According to r2SCAN, Sn(Sb) (site 5 of 7) in Al3 In4 Sb7 in Cm (1 out of 21) has a calculated width of the largest electronic gap close to E_F of 0.654 eV and a calculated energy separation between the highest filled and lowest empty states of 0.000 eV. At the PBEsol level, Cu1 Mg1 S2 in P3m1 shows a mean atomic volume of 19.7 Å3/atom. At the HSE06 level, neutral Ge(Rh) (14-fold site) in Ge2 Mg2 Rh3 in R-3m (supercell of 28 atoms) shows a density of states within about 0.4 eV of the Fermi energy of 0.239 states/eV per atom. At the HSE06 level, Ge1 K2 Mg1 S4 in I-42m shows an a-axis lattice constant of 7.790 angstrom, a lattice parameter c of 6.412 angstrom, a crystal density of 2.590 g/cm3, a mean distance to the closest neighbouring atom of 2.506 angstrom and a shortest interatomic contact of 2.230 angstrom. At the PBEsol level, a (11-20) slab of Ag6 Cu1 in R-3 (film thickness 3.7 Å) shows a surface energy per unit area of 1.24 J/m^2. At the r2SCAN level, Nb1 O10 V3 in P1 shows a mean atomic volume of 12.6 Å3/atom. According to r2SCAN, neutral V(Ni) in Ca3 Ni4 Sn4 in I-43m (supercell of 33 atoms) has a density of states within about 0.4 eV of the Fermi energy of 0.585 states/eV per atom. According to PBEsol, a (100) slab of Fe1 Sc1 Si1 in P4/nmm (film thickness 7.8 Å) has a vacuum work function of 4.11 eV. At the PET-MAD-S 1.6 (machine-learned potential) level, a (110) slab of Bi2 Mg1 Sr2 in Cmc2_1 (film thickness 9.4 Å) shows a surface energy per unit area of 0.78 J/m^2. According to r2SCAN, neutral V(Pt) in Pt1 S1 Se2 Y4 in P2/m (supercell of 32 atoms) has a mean radial shift ⟨Δr⟩ of the defect's first neighbours (negative if inward) of 0.033 angstrom and a largest atomic shift in the host crystal of 0.041 angstrom. According to PBEsol, ordered Hg0.25Zn0.75Te in Pmm2 has a ΔE_f of -0.34 eV atom⁻¹. According to r2SCAN, a (10-11) slab of Cu1 Ni2 Sn4 in R-3m (film thickness 10.7 Å) has a mean distance to the closest neighbouring atom of 2.557 angstrom, a vertical distance between the film's topmost and bottommost nuclei of 9.352 angstrom and a shortest interatomic contact of 2.478 angstrom. According to r2SCAN+rVV10, neutral V(As) (site 3 of 4) in As6 Ga1 In7 P2 in Pmm2 (supercell of 32 atoms) (remark: doubtful: the moment doesn't fit the electron count, so bands are partly filled on this k-mesh) has a net μ_spin per cell of 0.519 μ_B and a max. atomic spin moment m_s of 0.060 μ_B. According to r2SCAN, a (110) slab of Ca2 O8 Ti3 in C2/m (film thickness 10.4 Å) has an IP of 6.29 eV. At the HSE06 level, a (010) film of PdZn5 (about 12 Å thick, with In for the outermost Zn) shows a density of states within about 0.2 eV of the Fermi energy of 0.231 states/eV per atom. At the LDA level, La5 Ni1 Te2 in Pbam (remark: doubtful: it includes the strain energy of another functional's geometry) shows a ΔE_f of -0.83 eV atom⁻¹. According to BEEF-vdW, Se(B) (9-fold site) in B4 Ta3 in Immm (1 out of 20) has a density of states within about 0.4 eV of the Fermi energy of 0.317 states/eV per atom. According to PBEsol, neutral V(As) (site 2 of 3) in As4 Au1 Ba2 Cu3 in P-4m2 (supercell of 40 atoms) has a density of states within about 0.4 eV of the Fermi energy of 0.358 states/eV per atom. At the PBEsol level, neutral Mo(Se) in a sheet of ordered MoSe0.5Te1.5 (supercell of 36 atoms) shows a density of states within about 0.4 eV of the Fermi energy of 0.373 states/eV per atom. According to r2SCAN, neutral V(Ti) (site 1 of 2) in Ge4 Ta3 Ti3 in C2 (vs. pure elements, 30 atoms/cell) has an E_f of 3.18 eV. At the LDA level, a (10-11) slab of N2 P1 U2 in P-3m1 (film thickness 11.6 Å) shows a degree of spin polarisation around E_F of 41.93 % and a max. atomic spin moment m_s of 1.029 μ_B. According to r2SCAN, a (101) slab of O2 Te1 U2 in I4/mmm (film thickness 7.4 Å) has a magnetic moment per atom of 1.20 μB per atom. At the r2SCAN level, Pb(Si) in copper zinc silicon selenide in Pmn2_1 (1 out of 4) shows an energy of substitution of 0.99 eV. At the PBEsol+DMFT level, RhPtGe2 in Pmn21 shows a calculated bandgap energy of 0.00 eV.